Simulation summary

Within PBEsol ΔSCF on r2SCAN geometries, a complex of a H interstitial and P at the Si position in zircon-type ZrSiO₄ (charge 0, atom: Zr with 8 O at 2.12 to 2.30 Å, 3.1 Å from the defect) (remark: such values missed their lab check, which had only other elements) is found to have a binding-energy shift of the Zr 3d photoemission peak from its position in the defect-free material of -0.28 eV.